Crystal; Symmetry; System; Functional; Remark; ²⁵Mg isotropic hyperfine coupling constant [MHz]; Anisotropic ²⁵Mg hyperfine coupling constant b (A∥ = a + 2b) [MHz]
cubic MgO; Fm3̄m, No. 225; Pt_Mg center, charge +1, spin 1/2, about D4h symmetry, nucleus: Mg with 6 O at 2.07 to 2.18 Å, 4.24 Å from the atom with the most spin, mean of 4 alike; PBEsol on HSE06 geometries; the isotropic part lacks core polarization; -0.61; -0.10